DFT results

Crystal; Symmetry; System; measured; Theory; Remark; Result
rhombohedral Bi2STe2; R3m; 2D form, thickness of 2 layers; -; LDA; -; hole mass (harmonic mean over directions) 0.291 m_e
tetragonal Co2RuTa; P4/mmm; -; -; MS2; -; density of states within about 0.4 eV of the Fermi level 0.820 states/eV per atom
TiIrO4; I-4m2; -; -; PBE; doubtful; density of states within about 0.4 eV of the Fermi level 0.488 states/eV per atom
trigonal Al3As3In3P2Sb; P31m; Ga-on-Al substitution, 1/9 substitution; -; PET-OMat-S (machine-learned potential); -; substitution energy 0.31 eV
tetragonal HfO6Sr2Zr(100) slab; I4/m; 11.6 Å thick layer; -; r2SCAN; -; electron affinity 1.81 eV
CaSn3S4; Pm-3m; -; -; PBEsol; -; volume 23.4 Å³ per atom
monoclinic Ge2Sb2Te5(010) slab; Cm; 6.0 Å thick layer; bulk Ge2Sb2Te5 (amorphous): optical gap = 0.7 eV (approximate); PBEsol; -; theoretical band gap 0.45 eV
trigonal TaW2(10-10) slab; P-3m1; 11.8 Å thick layer; -; EAM (force field); -; surface energy 2.83 J/m²